trigonal Si2CGe in P3m1, Ga_Si defect (3-fold site), 1 in every 18 substituted; PBEsol; density of states within about 0.4 eV of the Fermi level: 0.195 states/eV per atom
rhombohedral Cu6As2P3Br3 in R3, neutral v_As defect (site 1 of 2), 28-atom cell, μ_i = μ_i(pure element); MACE-MPA-0 (machine-learned potential); formation energy: -0.30 eV